crystal	case	functional	remark	computed energy band gap [eV]
perovskite compound LaScO3	film orientation: (001), biaxial strain: -1%, SG: P21/m	HSE06 on r2SCAN+rVV10 geometries	not checked against measurements	5.88